SrHf3N4 (space group R-3m) by r²SCAN => ρ 10.99 g/cc, formation energy ΔEcp relative to the most competing phases 15 meV per atom, cohesive energy 6.76 eV/atom, N(EF) 0.20 per eV per atom
24R-carborundum by r2SCAN+rVV10 => ρ 3.23 g/cc, formation energy ΔEcp relative to the most competing phases -324 meV per atom, cohesive energy 6.59 eV/atom; vs expt.: SiC (phase not stated): density = 3.217 g/cm³ (298 K), cohesive energy = 283 kcal/mol (heat of vaporization)